Relaxed structures from a DFT study of antisite disorder in FeSi2 (P4/mmm); long-range order parameter 0.74, where 1 is ordered and 0 random, begun with parallel moments

They can include metastable forms, forms that only their symmetry keeps from distorting, and reference structures, such as a clean host or a free molecule. Many lattices were held, and may come from another functional. Learned potentials proposed many of the starting structures, and made any amorphous part.

A periodic cell (64 Fe and 128 Si atoms, net moment 9.6 μB), relaxed in PBEsol with the lattice free:
192
Lattice="-2.6818 7.9867 -10.5666 2.638 -7.9721 -10.5427 -13.2953 -2.6582 -0.0271" pbc="T T T"
Fe -13.291 -2.729 -21.003
Fe -4.253 -1.461 -19.822
Si -9.339 -1.522 -19.671
Si -12 -1.397 -19.729
Si -6.562 -1.196 -19.613
Si -3.966 -1.608 -17.616
Si -1.271 -1.252 -17.488
Si -3.902 1.19 -17.532
Si -9.329 -4.003 -17.416
Si -12.022 -1.309 -17.355
Si -6.696 1.097 -17.43
Si -11.988 -4.008 -17.343
Si -6.89 -1.444 -17.301
Si -9.397 -1.296 -17.305
Si -1.407 1.368 -17.341
Si -6.7 -4.011 -17.102
Si -4.055 -4.008 -17.108
Fe -10.691 -2.64 -16.053
Fe -10.651 -5.31 -16.006
Fe -2.795 -0.152 -15.967
Fe -0.108 0.016 -16.043
Fe -2.958 2.675 -15.979
Fe -0.179 -2.626 -15.9
Si -5.171 -0.25 -15.889
Fe -8.101 0.021 -15.877
Fe -13.453 0.064 -15.899
Si -5.316 2.466 -15.922
Fe -7.566 2.652 -15.938
Fe -8.01 -5.331 -15.765
Fe -8.111 -2.649 -15.766
Si -2.47 -2.584 -15.794
Fe -5.481 -2.522 -15.77
Fe -10.747 0.01 -15.842
Fe -5.346 -5.295 -15.739
Si -12.079 -1.518 -14.592
Si -11.949 -6.425 -14.453
Fe -11.908 -3.96 -14.48
Si -9.52 -4.004 -14.499
Si -1.429 1.336 -14.537
Si -4.054 4.058 -14.452
Si -9.36 -6.643 -14.397
Si -6.788 -3.965 -14.376
Si -12.038 1.18 -14.395
Si -9.458 1.36 -14.381
Si -6.567 4.077 -14.449
Si -1.46 4.146 -14.439
Si -6.684 -6.613 -14.284
Si -1.191 -4.075 -14.274
Si -4.108 -3.967 -14.314
Si -9.459 -1.296 -14.297
Si -6.888 -1.338 -14.341
Si -3.93 1.228 -14.339
Si -3.869 -1.509 -14.246
Si -0.837 -1.19 -14.193
Si -6.925 1.197 -14.244
Si -12.109 -3.947 -12.346
Si -11.668 -1.169 -12.34
Si -9.373 -3.652 -12.217
Fe -4.367 1.451 -12.169
Si -6.89 4.012 -12.154
Si 1.391 -6.928 -12.065
Si -9.216 -6.829 -12.084
Si 1.237 -4.247 -12.135
Fe -9.2 1.3 -12.066
Si -11.544 1.366 -12.111
Si -1.616 1.382 -12.082
Si -14.659 3.871 -12.085
Fe -9.171 3.933 -12.112
Si -3.953 4.113 -12.145
Si -4.046 -6.607 -11.992
Si -1.323 -6.602 -12.037
Si -6.714 -4.081 -12.02
Fe -9.333 -1.33 -11.993
Si -6.814 -1.158 -12.013
Si -1.448 3.912 -12.044
Si -6.668 -6.678 -11.925
Si -4.063 -3.902 -11.941
Si -1.332 -3.893 -11.935
Si -1.366 -1.27 -11.914
Si -4.138 -1.141 -11.948
Si -6.872 1.362 -11.898
Si -11.825 3.946 -11.878
Fe -2.69 -7.926 -10.798
Si -10.64 -5.345 -10.831
Fe -13.048 -2.545 -10.797
Fe 0.004 -7.982 -10.651
Si -13.121 -0.02 -10.694
Fe -2.749 0.049 -10.653
Fe -13.259 2.397 -10.704
Fe -5.36 5.15 -10.72
Fe -13.314 5.265 -10.734
Fe -10.642 -7.975 -10.609
Fe -2.695 -5.259 -10.593
Fe -0.01 -5.326 -10.57
Fe -8.267 -5.241 -10.556
Fe 0.304 -2.651 -10.612
Fe -5.606 -2.633 -10.606
Fe -2.719 -2.597 -10.563
Fe -2.977 2.65 -10.621
Si -5.379 2.701 -10.552
Fe -7.98 -8.007 -10.507
Fe -5.331 -7.99 -10.487
Fe -5.422 -5.306 -10.533
Si -10.734 -2.319 -10.495
Fe -10.538 2.657 -10.547
Fe -10.544 5.325 -10.526
Si -8.036 -2.472 -10.429
Fe -5.425 0.097 -10.449
Si -8.206 5.064 -10.406
Fe -2.622 5.218 -10.42
Fe -8.016 -0.03 -10.252
Fe -10.709 0.026 -10.217
Fe -7.863 2.758 -10.235
Si -1.353 -6.815 -9.278
Si -1.31 -3.908 -9.289
Si -1.286 -1.043 -9.312
Si -4.182 6.593 -9.28
Si 1.299 -6.705 -9.166
Si -3.981 -6.61 -9.223
Si -4.052 -3.924 -9.228
Si -4.026 -1.288 -9.214
Fe -1.235 1.505 -9.183
Si -14.493 3.876 -9.182
Si -9.325 -6.765 -9.102
Si -6.679 -6.699 -9.087
Si 1.281 -4.116 -9.072
Si -9.443 -3.958 -9.063
Si -12.03 -3.936 -9.091
Si -1.384 3.787 -9.085
Fe -12.081 3.991 -9.091
Si -3.99 4.038 -9.062
Si -6.644 -4.067 -8.982
Si -9.276 1.429 -9.026
Si -11.903 1.674 -8.952
Si -6.526 -1.209 -8.923
Si -6.667 1.334 -8.907
Si -3.628 1.282 -8.946
Si -6.608 4.234 -8.863
Si -12.297 -1.193 -8.835
Si -9.811 3.927 -8.828
Si -9.363 -1.076 -8.704
Si -1.43 -3.957 -6.969
Si -1.279 -1.032 -6.985
Si -3.937 -3.898 -6.895
Si -4.156 -1.161 -6.867
Si -1.214 1.473 -6.902
Si -9.323 -6.733 -6.781
Si -9.129 -3.537 -6.818
Si -3.881 3.866 -6.774
Si -12.049 -3.971 -6.719
Si 1.232 -3.924 -6.729
Si -14.596 1.362 -6.745
Si -6.691 -6.588 -6.649
Si -6.601 -4.083 -6.564
Si -11.698 -1.284 -6.611
Fe -9.266 -1.253 -6.589
Si -6.863 -1.35 -6.613
Si -9.321 1.173 -6.633
Si -11.927 1.283 -6.634
Si -6.651 1.349 -6.553
Si -3.972 1.349 -6.62
Fe -13.31 -2.6 -5.466
Fe -0.34 -2.617 -5.527
Fe -5.194 -2.658 -5.389
Si -2.6 -2.367 -5.377
Fe -8.244 -5.305 -5.345
Si -10.535 -5.148 -5.343
Fe -2.687 -0.08 -5.251
Fe -5.314 0.017 -5.26
Fe -2.632 2.672 -5.286
Fe -10.605 -2.736 -5.25
Fe -13.288 0.027 -5.239
Fe -5.3 2.796 -5.177
Fe -7.936 -2.714 -5.052
Fe -7.957 0.026 -5.059
Fe -10.628 -0.002 -5.029
Si -3.941 1.335 -3.855
Si -1.318 1.371 -3.902
Fe -11.962 -4.171 -3.838
Si -6.564 -4.11 -3.839
Si -12.001 -1.512 -3.835
Si -9.298 -1.354 -3.771
Si -6.613 -1.364 -3.821
Si -4.063 -1.257 -3.759
Si -1.007 -1.175 -3.779
Si -6.635 1.356 -3.79
Si -9.361 -3.96 -3.635
Fe -1.123 -1.441 -1.587
Si -11.981 -1.428 -1.452
Si -6.622 -1.431 -1.499
Si -9.257 -1.374 -1.397
Si -3.836 -1.346 -1.425

A periodic cell (64 Fe and 128 Si atoms, net moment 2.4 μB), relaxed in PBEsol with the lattice free:
192
Lattice="5.3671 -5.3974 10.3733 10.7401 8.0609 -0.0215 -5.4361 8.1219 10.4231" pbc="T T T"
Si 3.957 3.951 1.295
Si 6.723 4.007 1.327
Si 1.258 1.568 1.417
Si 9.538 6.61 1.441
Si 6.891 6.57 1.501
Fe 4.008 1.305 3.689
Si 4.033 3.764 3.697
Si 6.893 4.002 3.697
Si 4.057 6.489 3.712
Si 6.925 9.212 3.688
Si 1.57 1.285 3.772
Fe 9.356 4.092 3.751
Si 9.511 6.502 3.784
Si 12.147 6.688 3.845
Si 9.556 9.305 3.777
Si 1.306 3.953 3.897
Si 6.735 6.671 3.875
Fe 5.379 5.183 5.002
Fe 2.641 5.33 5.132
Fe 8.269 7.98 5.062
Fe 0.071 2.523 5.23
Fe 5.359 2.612 5.247
Si -0.145 5.788 5.157
Fe 2.907 7.997 5.202
Fe 10.852 7.979 5.155
Si 5.214 8.201 5.166
Fe 7.923 10.746 5.201
Fe 2.729 -0.038 5.345
Fe 5.429 -0.028 5.26
Fe 2.663 2.667 5.326
Fe 7.95 2.651 5.281
Fe 8.058 5.354 5.254
Fe 10.796 5.321 5.394
Si 4.009 3.968 6.522
Si 4.079 6.585 6.54
Fe 6.526 6.86 6.453
Si 4.054 1.338 6.623
Si 1.326 4.044 6.645
Si 9.329 4.003 6.553
Si 6.693 4.058 6.559
Si 9.345 6.686 6.616
Si 9.467 9.34 6.569
Si 4.102 -1.252 6.663
Si 1.374 1.262 6.679
Si 6.65 1.32 6.669
Si 9.202 1.446 6.684
Si -1.155 3.915 6.672
Si 1.512 6.73 6.685
Si 12.141 6.686 6.66
Si 6.927 9.063 6.71
Si 3.772 9.691 6.674
Si 11.923 4.064 6.927
Si 7.043 12.183 6.881
Si -1.669 6.91 7.015
Fe 5.263 5.251 7.804
Fe 4.459 -2.177 8.692
Si 14.046 3.944 8.844
Si -3.84 6.302 8.786
Si 6.713 6.763 8.813
Si 6.681 -1.392 8.881
Si 12.249 1.432 8.889
Si 9.443 3.934 8.906
Si 9.455 6.713 8.946
Si -1.223 9.251 8.93
Si 9.422 9.449 8.946
Si 3.981 1.206 8.988
Si 1.329 1.305 9.034
Si 9.179 1.256 8.969
Si 6.742 3.894 9.018
Si 1.319 4.037 9.045
Si -1.564 4.209 8.999
Si 12.328 6.446 9.012
Si 1.146 6.704 9.022
Si 1.38 9.403 9.043
Si 4.062 9.411 9.025
Si 6.691 9.668 8.953
Fe 6.738 12.056 9.025
Si 6.662 1.351 9.081
Si 3.91 3.976 9.068
Si 3.99 6.694 9.067
Si 4.212 12.101 9.099
Fe 11.832 3.819 9.152
Fe -1.544 6.895 9.182
Fe 8.025 8.091 10.107
Fe 8.148 -2.951 10.205
Fe 8.076 5.282 10.227
Si -2.99 8.25 10.168
Fe 7.995 -0.139 10.278
Fe 5.259 2.674 10.319
Fe 5.414 8.076 10.287
Fe 0.003 10.786 10.334
Fe 2.663 13.478 10.314
Fe 5.316 -0.08 10.381
Fe 2.621 0.009 10.415
Fe 10.698 0.11 10.369
Fe -0.015 2.697 10.359
Fe 5.412 5.327 10.392
Fe 2.721 8.054 10.396
Fe 10.717 8.077 10.408
Fe 2.694 10.798 10.354
Si 10.665 2.426 10.456
Fe 2.642 2.673 10.503
Fe -0.004 5.358 10.475
Fe 2.664 5.388 10.478
Fe 10.7 5.399 10.508
Fe -5.172 7.942 10.465
Fe 8.052 10.687 10.526
Fe 5.409 13.406 10.541
Fe 13.597 2.576 10.551
Fe 13.54 5.336 10.649
Fe 0.123 8.089 10.561
Fe 5.375 10.708 10.589
Fe -2.685 5.295 10.677
Si 5.136 -2.311 10.766
Si 9.241 6.788 11.54
Si 6.759 3.963 11.718
Si 9.294 4.014 11.749
Si 12.139 3.98 11.737
Si 4.033 9.34 11.741
Si 4.161 1.364 11.795
Si 8.901 1.399 11.833
Fe 6.676 1.581 11.789
Si 14.912 3.82 11.815
Si -1.308 3.963 11.814
Si 1.329 4.013 11.85
Si 4.031 4.05 11.81
Si 1.392 6.726 11.847
Si 4.288 6.722 11.798
Si 11.997 6.686 11.779
Si -1.336 6.768 11.795
Si 9.396 9.375 11.756
Si 1.409 9.479 11.819
Si -4.009 6.634 11.942
Fe 6.885 6.769 11.922
Si 6.758 9.204 11.855
Si -1.289 9.464 11.87
Si 6.729 11.997 11.877
Si 1.293 1.323 11.97
Si 4.041 12.079 11.952
Si 3.669 -1.061 12.072
Si 6.711 -0.642 12.091
Si 8.464 6.597 13.666
Si 3.23 1.386 13.927
Si 3.687 9.999 13.932
Si 6.84 1.422 13.986
Si 6.199 6.977 14.047
Si 6.623 3.96 14.142
Si -1.232 4.345 14.094
Si 9.054 4.295 14.12
Si 3.827 6.596 14.127
Si 12.439 6.999 14.057
Si 9.491 9.711 14.112
Si 1.291 3.833 14.223
Si 4.042 3.943 14.228
Si 1.32 6.785 14.19
Si -1.369 6.943 14.189
Si 1.086 9.44 14.173
Si 6.325 12.173 14.177
Si 4.166 -1.483 14.302
Fe 1.029 1.171 14.314
Si 6.994 9.653 14.285
Si 10.281 7.593 14.755
Si 4.986 8.476 15.35
Fe -2.696 5.389 15.524
Fe 0.051 5.486 15.486
Fe 2.723 8.104 15.543
Fe 5.455 2.625 15.641
Fe 5.445 5.3 15.618
Si 10.957 5.348 15.577
Fe 2.681 5.362 15.586
Fe 8.162 7.948 15.617
Fe 2.677 2.696 15.685
Fe 5.195 10.675 15.659
Fe 2.989 -0.019 15.759
Fe -0.199 2.92 15.803
Si 7.716 5.747 15.834
Si 8.246 11.235 15.789
Si 1.148 1.21 16.734
Si 6.873 9.582 16.912
Si 4.059 4.035 16.971
Si 1.38 4.063 17.041
Si 3.947 6.698 16.975
Si 1.351 6.782 16.962
Si 6.658 3.884 17.064
Si 9.851 7.019 17.146
Si 6.324 7.163 17.064
Si 9.431 9.431 17.089
Si -1.092 4.544 17.261
Si 0.761 4.323 19.345
Si 3.95 6.681 19.379
Si 6.665 6.796 19.385
Si 9.491 9.47 19.465

A periodic cell (64 Fe and 128 Si atoms, net moment 7.6 μB), relaxed in PBEsol with the lattice free:
192
Lattice="-10.6729 -5.3648 -0.0349 5.2812 -8.0032 -10.4534 5.3716 -8.0509 10.5393" pbc="T T T"
Si -1.324 -12.03 -9.297
Si 4.083 -9.336 -9.09
Fe -3.825 -11.817 -8.917
Si 1.453 -9.245 -8.919
Si -4.104 -14.014 -8.674
Si 0.896 -12.658 -6.962
Fe -1.515 -12.227 -7.008
Si 4.072 -12.24 -6.788
Si -3.882 -11.954 -6.674
Si 3.973 -9.209 -6.714
Si -1.492 -8.889 -6.672
Si 4.009 -6.582 -6.672
Si -3.963 -9.233 -6.621
Si 1.151 -6.541 -6.626
Si -1.195 -14.6 -6.454
Si 1.333 -9.294 -6.536
Si -4.047 -14.709 -6.445
Si -0.29 -10.945 -5.487
Si 2.674 -10.934 -5.347
Fe 5.095 -10.742 -5.258
Fe 5.243 -7.941 -5.268
Fe 2.627 -7.828 -5.316
Fe 2.637 -5.222 -5.289
Fe -2.749 -16.197 -5.243
Fe -2.705 -13.358 -5.175
Fe 2.575 -13.239 -5.188
Fe -5.332 -10.646 -5.244
Fe -5.307 -8.019 -5.19
Fe -0.011 -7.912 -5.225
Fe -2.581 -10.638 -5.109
Fe -0.08 -16.094 -4.969
Fe -0.08 -5.274 -4.965
Fe -0.079 -13.309 -4.916
Fe -2.659 -7.928 -4.934
Fe 1.263 -9.706 -4.069
Si -4.079 -12.061 -3.858
Si -6.695 -9.347 -3.894
Si 3.817 -9.278 -3.87
Si 3.938 -6.596 -3.859
Si 3.961 -14.755 -3.845
Si 1.3 -14.701 -3.765
Si -3.973 -9.365 -3.795
Si 1.339 -6.743 -3.81
Si -4.135 -6.556 -3.788
Si 1.306 -3.933 -3.847
Si -1.308 -17.459 -3.695
Si -1.571 -14.76 -3.699
Fe -4.115 -14.546 -3.734
Si 4.086 -12.236 -3.687
Si -1.533 -12.104 -3.656
Si -1.12 -9.361 -3.716
Si -1.228 -6.75 -3.666
Si 1.241 -11.954 -3.647
Si 6.484 -11.426 -3.413
Si 1.242 -9.483 -1.707
Si -3.902 -15.214 -1.614
Si -9.435 -6.585 -1.595
Si -6.641 -6.319 -1.643
Si 3.873 -14.686 -1.49
Si -3.971 -12.014 -1.484
Si -3.965 -9.41 -1.457
Si 3.855 -9.408 -1.514
Si -6.887 -9.094 -1.537
Si 1.245 -6.833 -1.49
Si 4.234 -6.727 -1.484
Si -3.876 -6.55 -1.49
Si 1.323 -4.058 -1.487
Si -1.541 -17.449 -1.354
Si 1.341 -17.381 -1.399
Si -1.362 -14.752 -1.351
Si 1.32 -14.754 -1.387
Si 9.412 -14.72 -1.379
Si 6.767 -14.604 -1.381
Si 1.37 -12.095 -1.353
Si -1.373 -9.345 -1.366
Si -1.365 -6.716 -1.36
Si -1.395 -3.974 -1.397
Si -4.05 -3.922 -1.361
Fe 6.588 -12.183 -1.314
Si -1.363 -12.076 -1.344
Si 4.233 -12.081 -1.314
Fe -0.031 -5.359 -0.202
Fe 0.052 -2.658 -0.172
Fe 0.012 -18.726 -0.124
Fe 2.702 -18.688 -0.071
Si -5.165 -13.602 -0.085
Fe -0.032 -10.691 -0.053
Fe 2.662 -10.64 -0.055
Fe -0.034 -16.089 -0.003
Fe 2.681 -16.061 0.048
Fe 8.172 -16.016 0.033
Fe -0.025 -13.404 0.009
Fe 2.696 -13.379 -0.016
Fe -2.776 -10.709 0.023
Fe -2.748 -8.038 0.045
Fe 0.027 -8.037 0.046
Fe -7.986 -5.559 -0.048
Fe -2.656 -2.612 0.028
Fe -2.684 -16.089 0.142
Fe -2.811 -13.386 0.056
Fe 5.323 -10.427 0.148
Fe -5.597 -10.291 0.057
Si -5.305 -8.003 0.091
Fe 2.741 -7.78 0.069
Fe -5.308 -5.747 0.093
Si 2.787 -5.441 0.062
Fe -2.676 -5.349 0.063
Fe 5.35 -18.318 0.218
Si 5.004 -16.042 0.185
Fe 5.304 -13.783 0.175
Fe 8.034 -13.438 0.263
Si -8.361 -7.811 0.254
Si -1.352 -12.058 1.311
Si 1.333 -12.007 1.282
Si 4.048 -12.033 1.332
Si -1.132 -3.988 1.339
Si -4.063 -3.944 1.284
Si 1.264 -17.466 1.448
Si -1.362 -14.719 1.362
Si 6.543 -12.116 1.393
Si -1.341 -9.366 1.408
Si 1.323 -9.344 1.365
Si -1.314 -6.679 1.406
Fe 1.439 -4.224 1.387
Si -1.317 -17.409 1.467
Si 1.251 -14.758 1.464
Si 9.615 -14.671 1.525
Si -4.027 -12.003 1.474
Si 3.843 -9.384 1.524
Si 1.233 -6.572 1.516
Si -3.867 -14.878 1.611
Si 6.795 -14.807 1.59
Si -3.919 -9.413 1.584
Si 4.247 -6.781 1.577
Si 3.733 -17.592 1.657
Si -6.988 -9.219 1.695
Si -3.859 -6.57 1.692
Si -6.667 -6.495 1.701
Si 3.653 -14.592 1.77
Si -0.596 -14.888 3.522
Si 1.437 -12.491 3.52
Si 1.24 -3.817 3.548
Si -1.277 -11.942 3.604
Fe 1.687 -14.769 3.688
Si 4.136 -12.196 3.695
Si 1.347 -9.431 3.743
Si -4.062 -12.093 3.847
Si 6.695 -11.987 3.842
Si -1.334 -9.448 3.808
Si -1.545 -6.759 3.817
Si -1.303 -17.351 3.866
Si -4.092 -14.671 3.889
Fe 4.054 -14.567 3.903
Si 3.919 -9.435 3.873
Si -3.98 -9.296 3.93
Fe -4.051 -6.851 3.851
Si 1.337 -6.846 3.852
Si -6.544 -9.388 3.965
Si 3.831 -6.625 3.978
Fe 2.588 -10.964 4.95
Si -2.413 -13.44 5.113
Fe -0.186 -13.373 5.093
Si 0.263 -11.089 5.235
Fe 5.284 -10.722 5.227
Fe -0.029 -8.137 5.159
Fe 0.016 -5.465 5.175
Fe -2.694 -15.951 5.288
Si 2.693 -13.421 5.344
Fe -2.582 -10.897 5.296
Fe -5.234 -10.76 5.269
Fe 5.149 -8.036 5.27
Fe 2.559 -8.265 5.386
Fe -2.64 -8.135 5.387
Si 2.243 -5.066 5.434
Si -4.086 -14.687 6.617
Si -1.256 -9.451 6.589
Si -1.261 -14.854 6.673
Si -4 -12.152 6.688
Si -3.932 -9.467 6.713
Si 4.005 -9.419 6.716
Si 1.241 -6.92 6.711
Si 3.878 -6.671 6.672
Si 3.841 -11.932 6.824
Si 1.457 -9.699 6.83
Fe 1.31 -12.187 6.9
Si -1.156 -12.141 6.927
Si -1.253 -9.779 8.867
Si -3.764 -12.091 9.088
Fe -0.96 -12.089 9.1
Si 4.089 -9.367 9.097
Si 1.468 -9.243 9.163
Fe -5.178 -13.378 10.476
